Calculated properties

HSE06 gives N on O's site with added H near the interface of amorphous HfO2 on amorphous InGa3Zn2O8 (0.6 Å into the amorphous InGa3Zn2O8 from interface 1) (remark: one site in one model; includes a wider rearrangement of the stack; an unsure charge correction; the passivant doesn't stay bonded at the defect; not checked against measurements) a binding energy of H relative to a free H atom (positive if bound), charge state +5 before and after binding of 3.55 eV, an E_bind of H (isolated-atom reference, positive = stable against loss of the atom), E_F at the amorphous InGa3Zn2O8 VBM of 5.48 eV and an energy gain on capture of a free H atom (positive if bound), Fermi level at the centre of the a-InGa3Zn2O8 gap of 4.05 eV.